{"compound": "rock-salt MgS", "space_group": "Fm-3m, No. 225", "system": "-1% (001) biaxial strain", "method": "WC", "direction-averaged hole mass mh (harmonic mean) [m_e]": 0.489}
{"compound": "InB2N3", "space_group": "Fmm2", "method": "rev-vdW-DF2", "cell volume per atom [Å^3/atom]": 12.3}
{"compound": "IrCu", "space_group": "Cmmm", "system": "on the lattice of CoCu", "method": "GGA-PBE", "average DOS within approximately ±0.2 eV of the Fermi level [states/eV per atom]": 0.860, "average vF [10⁵ m/s]": 4.540}
{"compound": "antiperovskite PbCa3O", "system": "ε_[110] = +2%, uniaxial", "method": "r²SCAN", "lowest zone-center optical phonon frequency (negative if imaginary) [cm^-1]": 89.76}
{"compound": "AlGa2YN4", "space_group": "P-42m, No. 111", "method": "PET-MAD-S 1.6 (machine-learned potential)", "remark": "without LO-TO splitting", "top zone-centre optical mode [cm^-1]": 724}
{"compound": "MoTi3ZrN5", "space_group": "R3m, No. 160", "system": "-0.8% (0001) biaxial strain", "method": "PET-OMat-S (machine-learned potential)", "E_strain [meV per atom]": 1.398, "mean in-plane stress (negative in compression) [GPa]": -2.840}
{"compound": "PdPt6Li", "space_group": "P4/mmm, No. 123", "system": "ε_[001] = -3%, uniaxial", "method": "rSCAN", "average DOS within approximately ±0.2 eV of the Fermi level [states/eV per atom]": 0.978}
{"compound": "cubic perovskite SnPbO3", "method": "LAK", "heat of formation [eV atom⁻¹]": -1.73}